Calculated properties

When chromium on the tin site (CrSn) in ilmenite-type calcium tin oxide is calculated with r2SCAN with HSE06 band edges, the unpaired electrons (charge +2) is 0.00, the unpaired electrons (charge +1) is 1, the unpaired electrons (charge 0) is 2 and the unpaired electrons (charge -1) is 3.